A Ta atom (bonded to 5 F, and to 2 O of the surface) of intact adsorbed TaF5 on a-HfO2 with OH coverage of 6.7 nm⁻² (surface concentration Γ = 0.84 nm⁻²) was studied in PBEsol ΔSCF on r²SCAN+rVV10 geometries (remark: its lab check passed, but had no case like this; one small patch, and a learned potential made the glass; its calibration, in a metal, may not carry over; less sure, as electrons probably drifted into a level that the hole pulls down; less sure for a transition metal in a compound), where its core-level Ta 4f7/2 binding energy (from the vacuum level of the adsorbate-free surface, calibrated to one measured line) equals 32.02 eV. Within RPBE ΔSCF on r²SCAN+rVV10 geometries, a surface Ta atom (bonded to 10 Ta, and to Hf of the adsorbate; 0.1 Å below the adsorbate-free surface's top heavy atom) beside the adsorbed product of the step Hf(NMe2)4 → Hf(NMe2)3* + NMe2* on adsorbate-free Ta (110) facet (surface concentration Γ = 0.81 nm⁻²) (remark: its lab check passed, but had no case like this; the product may have lower forms) is found to have a core-level Ta 4f7/2 binding energy (from the Fermi level, calibrated to one measured line) of 21.69 eV and a core-level Ta 4f7/2 binding-energy shift (relative to the substrate's own line) of 0.13 eV.